## Pt5NiGe4 in Amm2, (010) surface, 5.2 Å film
PBEsol results
remark: doubtful
density of states within about 0.2 eV of the Fermi level: 0.532 states/eV per atom

## AlMoTi2, (110)-oriented slab, about 14 Å thick
HSE06 results
density of states within about 0.2 eV of the Fermi level: 0.678 states/eV per atom

## AsSb5Y6 (010) surface in #12, 19.3 Å film
r2SCAN results
density of states within about 0.2 eV of the Fermi level: 0.175 states/eV per atom

## Ir2SiZr in #63
PBEsol results
density of states within about 0.2 eV of the Fermi level: 0.576 states/eV per atom
shear modulus (Hill average): 104.1 GPa
Young's modulus (Hill average): 274.2 GPa
Poisson's ratio (Hill average): 0.317
longitudinal speed of sound in a polycrystal: 5.331 km/s
transverse speed of sound in a polycrystal: 2.759 km/s